r2SCAN predicts that Ga4PdRhSr2 in Amm2, No. 38 has a rhodium electric field gradient (Vzz) of 7.11 ×10²¹ V/m², an asymmetry parameter of the electric field gradient at Rh of 0.16, a palladium electric field gradient (Vzz) of 7.94 ×10²¹ V/m², an asymmetry parameter of the electric field gradient at Pd of 0.26, a magnitude of the Pd quadrupole coupling constant of 127 MHz and a highest-frequency Pd NQR line of 37.5 MHz.

r2SCAN gives Zn3PtZr4 in Pmm2, No. 25 a density of states at the Fermi level of 0.75 per eV per atom.

r2SCAN gives InAu2 in Cmc2_1, No. 36 a Drude plasma energy ħΩ_p of 6.76 eV, a root mean square (RMS) electron velocity on the Fermi surface of 11.5 ×10⁵ m/s, an electrical resistivity times electron MFP of 13.5 ×10⁻¹⁶ Ω m², a lowest Drude plasma frequency of 5.77 eV, a ħω_p (max) of 7.41 eV and a ρ × λ (best axis) of 12.0 ×10⁻¹⁶ Ω m².

r2SCAN+rVV10 predicts that HfLaSb in I4/mmm, No. 139 has a density of states at the Fermi level of 0.76 per eV per atom.